First-principles data

At the rev-vdW-DF2 level, rhombohedral AlTe [R-3m] shows a ΔE relative to R3m of 2.13 meV per atom.